We ran r2SCAN+rVV10 with HSE06 band edges on an oxygen interstitial in α-PbO in P4/nmm (remark: further charges may be stable) and found that its (0/−2) charge transition level above the VBM is 1.31 eV and its (0/−2) charge transition level below the CBM is 0.58 eV.
We ran r2SCAN with HSE06 band edges on a vanadium dopant on a niobium site in Sr₂DyNbO₆ in P2₁/c (remark: further charges may be stable; 4f levels left out) and found that its (+2/0) charge transition level above the VBM is 1.00 eV, its (+2/0) charge transition level below the CBM is 3.87 eV, its (0/−1) charge transition level above the VBM is 3.18 eV, its (0/−1) charge transition level below the CBM is 1.69 eV, its (−1/−2) charge transition level above the VBM is 3.98 eV and its (−1/−2) charge transition level below the CBM is 0.90 eV.
We ran r²SCAN on a hafnium dopant on a silicon site complexed with silicon on the nitrogen site in beta-Si₃N₄ (remark: Hf_Si–Si_N(+4) may not be converged; Hf_Si–Si_N(+3) may not be converged) and found that its (+4/+3) charge transition level above the VBM is -0.08 eV.
We ran HSE on a bromine dopant on a tellurium site in IrSbTe in P2₁3 (remark: further charges may be stable) and found that its (+1/0) charge transition level above the VBM is 1.23 eV and its (+1/0) charge transition level below the CBM is 0.03 eV.
We ran HSE on a chlorine dopant on an oxygen site in Ca₂Ta₂O₇ in C2/m (Wyckoff position 8j (0.23, 0.16, 0.21)) and found that its (+1/0) charge transition level above the VBM is 4.43 eV, its (+1/0) charge transition level below the CBM is 1.82 eV, its (0/−1) charge transition level above the VBM is 5.50 eV and its (0/−1) charge transition level below the CBM is 0.75 eV.
When antimony on the zinc site in CaZn₂Sb₂ in P3̄m1 is calculated with HSE (remark: further charges may be stable), the (+1/−1) charge transition level above the VBM is 0.39 eV and the (+1/−1) charge transition level below the CBM is 0.11 eV.
When a promethium dopant on a mercury site in HgBeSe₂ in Pna2₁ is calculated with HSE (remark: 4f levels left out), the (+1/0) charge transition level above the VBM is 1.91 eV and the (+1/0) charge transition level below the CBM is 0.01 eV.
When La on Ti's site in anatase TiO2 in I41/amd is calculated with DD-RSH-CAM, the (0/−1) charge transition level above the VBM is 1.99 eV and the (0/−1) charge transition level below the CBM is 2.65 eV.
When a bismuth dopant on a lead site in Pb₆B₁₀O₂₁ in P1̄ (Wyckoff site 2i, x = 0.24, y = 0.26, z = 0.06) is calculated with r2SCAN with HSE06 band edges (remark: further charges may be stable), the (+1/0) charge transition level above the VBM is 3.09 eV and the (+1/0) charge transition level below the CBM is 1.27 eV.
When selenium on the indium site in In₂GeSe in I4̄2d is calculated with DD-RSH-CAM, the (+1/0) charge transition level above the VBM is 0.06 eV, the (+1/0) charge transition level below the CBM is 0.48 eV, the (0/−1) charge transition level above the VBM is 0.52 eV and the (0/−1) charge transition level below the CBM is 0.02 eV.
We ran r2SCAN with HSE06 band edges on a magnesium dopant on a gallium site in Ca₃Ga₂P₄ in C2/c and found that its (0/−1) charge transition level above the VBM is 0.01 eV and its (0/−1) charge transition level below the CBM is 1.67 eV.
When nitrogen on the gallium site in Sr₃GaN₃ in P6₃/m is calculated with r2SCAN with HSE06 band edges, the (+2/0) charge transition level above the VBM is 1.22 eV and the (+2/0) charge transition level below the CBM is 0.21 eV.
When a carbon dopant on a nitrogen site in La₃BO₃N₂ in Pnma (crystallographic site 4c, frac. coords. [0.24, 0.25, 0.3]) is calculated with HSE, the (0/−1) charge transition level above the VBM is 1.51 eV and the (0/−1) charge transition level below the CBM is 0.64 eV.
We ran r2SCAN with HSE06 band edges on S vacancy in TbSF in P4/nmm (remark: further charges may be stable; 4f levels left out) and found that its (+2/+1) charge transition level above the VBM is 1.97 eV and its (+2/+1) charge transition level below the CBM is 0.20 eV.
When In on Cd's site in HgCdSeS in R3m is calculated with r2SCAN+rVV10 with HSE06 band edges, the (+1/0) charge transition level above the VBM is 0.69 eV and the (+1/0) charge transition level below the CBM is 0.01 eV.
When an aluminum dopant on a silicon site in BaHfSi₃O₉ in P6̄c2 is calculated with HSE (remark: further charges may be stable), the (0/−1) charge transition level above the VBM is 0.99 eV and the (0/−1) charge transition level below the CBM is 5.49 eV.
When tantalum on the lithium site in β-Li₃TaO₄ (at (0.04, 0.1, 0.13), Wyckoff 8f) is calculated with r2SCAN with HSE06 band edges (remark: further charges may be stable), the (+4/+2) charge transition level above the VBM is 3.95 eV, the (+4/+2) charge transition level below the CBM is 2.26 eV, the (+2/+1) charge transition level above the VBM is 4.42 eV, the (+2/+1) charge transition level below the CBM is 1.79 eV, the (+1/0) charge transition level above the VBM is 4.61 eV and the (+1/0) charge transition level below the CBM is 1.60 eV.
We ran r2SCAN with HSE06 band edges on a vacant sulfur site in ZnP₂S₆ in C2/c (at (0.13, 0.29, 0.1), Wyckoff 8f) (remark: further charges may be stable) and found that its (+2/0) charge transition level above the VBM is 0.87 eV and its (+2/0) charge transition level below the CBM is 2.18 eV.
We ran r2SCAN with HSE06 band edges on a magnesium dopant on a lutetium site in Na₂LuMoO₄(PO₄) in Ibca (remark: further charges may be stable) and found that its (0/−1) charge transition level above the VBM is 2.05 eV and its (0/−1) charge transition level below the CBM is 3.67 eV.
When a strontium dopant on a zirconium site complexed with a vacant oxygen site in baddeleyite (ZrO₂) is calculated with HSE, the (0/−1) charge transition level above the VBM is 4.30 eV, the (0/−1) charge transition level below the CBM is 0.91 eV, the (−1/−2) charge transition level above the VBM is 4.82 eV and the (−1/−2) charge transition level below the CBM is 0.39 eV.
When a manganese dopant on a bismuth site in BiTeI in P2₁/m is calculated with HSE, the (+1/0) charge transition level above the VBM is 0.16 eV, the (+1/0) charge transition level below the CBM is 1.57 eV, the (0/−1) charge transition level above the VBM is 0.34 eV and the (0/−1) charge transition level below the CBM is 1.39 eV.
When S vacancy in In2S3 in R-3c is calculated with HSE, the (+2/+1) charge transition level above the VBM is 1.37 eV, the (+2/+1) charge transition level below the CBM is 0.02 eV, the (+1/0) charge transition level above the VBM is 1.39 eV and the (+1/0) charge transition level below the CBM is 0.00 eV.
We ran r2SCAN with HSE06 band edges on a vacant oxygen site in Ba₂Y₂O₅ in C2/m (Wyckoff site 2a, x = 0, y = 0, z = 0) (remark: further charges may be stable) and found that its (+2/+1) charge transition level above the VBM is 2.77 eV, its (+2/+1) charge transition level below the CBM is 1.58 eV, its (+1/0) charge transition level above the VBM is 3.78 eV and its (+1/0) charge transition level below the CBM is 0.57 eV.
We ran DD-RSH-CAM on a vacant oxygen site in Ag₆W₃O₈(TeO₃)₄ in C2/c (at (0.21, 0.06, 0.34), Wyckoff 8f) (remark: further charges may be stable) and found that its (+2/0) charge transition level above the VBM is 2.54 eV and its (+2/0) charge transition level below the CBM is 2.44 eV.